Calculated properties

Within r²SCAN-L, Ni₂AuIn₂ [P3m1] is found to have a density of states within about 0.2 eV of the Fermi energy of 0.531 states/eV per atom. Mo₂Se₃Te [P1̄] (P1̄ atomic arrangement with 41% mixed pairs) was studied in r²SCAN (remark: doubtful: it includes the strain energy of another functional's geometry), where its total energy with respect to the Pm-ordered phase equals 7.104 meV atom⁻¹. Within GGA-PBEsol, CoPt₃Ni₄ [Imm2] ((100) biaxial strain, ε = +2%) is found to have a density of states within about 0.2 eV of the Fermi energy of 1.317 states/eV per atom, a spin polarization P close to the Fermi level of -61.82 %, a largest on-site spin moment of 1.925 μ_B, a strain energy E_s of 7.838 meV atom⁻¹ and a mean in-plane stress (negative in compression) of 4.982 GPa. Pb2MgWO6 [P21/c] was studied in r²SCAN, where its median energy of optical transitions equals 6.008 eV. Within r²SCAN, InBPSb [P4̄m2] is found to have a V/N of 20.9 A^3/atom. FeTe5 [Cmmm] was studied in LDA, where its net magnetization equals 0.26 μ_B/atom. FeGe₂ [I4/mcm] was studied in rSCAN, where its net magnetization equals 0.55 μ_B/atom. Pd5Co2Sn [I4/mmm] was studied in r²SCAN, where its density of states within about 0.2 eV of the Fermi energy equals 0.576 states/eV per atom, its spin polarization P close to the Fermi level equals -47.54 %, its G_H equals 55.63 GPa, its E_Hill equals 150.3 GPa, its elastic stiffness coefficient c11 equals 219.8 GPa and its elastic stiffness coefficient c12 equals 152.2 GPa. Within r²SCAN, CuMoO₄ [Cmcm] (+1.6% [100] uniaxial strain) is found to have a net magnetization of 0.17 μ_B/atom. ZnHgSSe [P3m1] ((101̄0) biaxial strain, ε = -4.5%) was studied in vdW-DF-C09, where its average electron effective mass equals 0.06 mₑ. Within r²SCAN, TiMoRu2 [P4/mmm] (-0.8% biaxial strain in the (100) plane) is found to have a mean Fermi speed of 4.487 10⁵ m/s, a strain energy E_s of 3.008 meV atom⁻¹ and a mean in-plane stress (negative in compression) of -3.825 GPa. Within HSE06+D3, C₄H₁₀N₄O₂ [P2₁/c] ([010], [001] shear strain component = +1.8%) is found to have a calculated band-gap energy of 5.79 eV.